MACE-MPA-0 (machine-learned potential) gives Ni3RuSi4 (#6) a G_Hill of 82.66 GPa, a VRH Young's modulus of 213.4 GPa, a Poisson's ratio (Voigt–Reuss–Hill average) of 0.291, a longitudinal sound velocity vl (polycrystalline) of 6.617 km/s, a polycrystalline transverse sound velocity of 3.593 km/s and a θD^el of 512.5 K.
LDA+SOC gives ZrTe2 (#164) (+1% biaxial strain in the (0001) plane) a density of states within about 0.2 eV of the Fermi energy of 0.344 states/eV per atom and a mean magnitude of the group velocity on the Fermi surface of 4.910 10⁵ m/s.
PET-MAD-S 1.6 (machine-learned potential) gives NbTi2N3 (#71) an atomic volume of 9.9 Å³ per atom.
r²SCAN gives Ga5InP3As3 (#8) (-0.75% biaxial strain in the (001) plane) an atomic volume of 22.3 Å³ per atom.
SevenNet-l3i5 (machine-learned potential) gives Na4Mn4PAs3 (P4mm) (remark: doubtful: it relaxed to a cell whose proportions differ from the given one's by over 8%) a formation energy from the elements of -0.35 eV atom⁻¹.
PET-OMat-S+D3(BJ) (machine-learned potential) gives ordered Sc0.25In0.75N (#8) (+2.4% biaxial strain in the (001) plane) an elastic strain energy of 10.77 meV per atom and a ⟨σ∥⟩ (tension positive) of 4.499 GPa.
LDA gives ordered ZnSe0.2Te0.8 (#82) (remark: doubtful: it includes the strain energy of another functional's geometry) a formation energy from the elements of -0.44 eV atom⁻¹.
WC gives an isolated sheet of ZrTiPTe2 a workfunction of 5.00 eV.